Simulation summary

Within rev-vdW-DF2, SiHCl3 adsorbed on the CH3-precovered Si-terminated TaSi2(10-12) surface (7.9 CH3/nm²) (1.53 nm² cell) (remark: the surface itself rearranges; the layer has a lower arrangement that the search missed) is found to have a maximum Cl-Si bond length within the adsorbate of 2.05 angstrom and a Si-H bond length of the adsorbed species of 1.48 angstrom.